At the PBEsol level, Cu [Fm-3m] shows a single-crystal elastic constant C44 of 91.64 GPa, a ν (Hill average) of 0.342, a polycrystalline P-wave velocity of 5.141 km s⁻¹, an aggregate shear-wave velocity V_S of 2.519 km s⁻¹ and a θ_D from the mean sound velocity of 373.8 K. When it is measured, the C44 is 75.3 GPa (cubic, single crystal, 298 K, adiabatic), the Poisson's ratio is 0.34 (fcc, 293 K), the longitudinal speed of sound is 4.8 km/s (298 K, approximate typical value), the transverse speed of sound is 2325 m/s, or 2.325 km/s (293 K) and the Debye temperature is 315 K (fcc). At the PET-MAD-S 1.6+D3(BJ) (machine-learned potential) level, ScSbI6 [R3] shows a single-crystal elastic constant C44 of 5.28 GPa and a ν (Hill average) of 0.235. At the PET-OMat-S (machine-learned potential) level, Ti2MnIr [P4/mmm] shows a single-crystal elastic constant C44 of 80.62 GPa, a ν (Hill average) of 0.293, a polycrystalline P-wave velocity of 5.745 km s⁻¹, an aggregate shear-wave velocity V_S of 3.110 km s⁻¹ and a θ_D from the mean sound velocity of 428.2 K. According to PBEsol, ScNbAs2 [P-6m2] (remark: doubtful) has a single-crystal elastic constant C44 of 115.5 GPa, a ν (Hill average) of 0.291, a polycrystalline P-wave velocity of 5.640 km s⁻¹, an aggregate shear-wave velocity V_S of 3.064 km s⁻¹ and a θ_D from the mean sound velocity of 384.5 K.